DFT results

MACE-MPA-0 (machine-learned potential) run on NiRu6Al [P4/mmm] finished: minimum optical phonon frequency ω_min at the Γ point (imaginary modes negative) = 74.06 cm⁻¹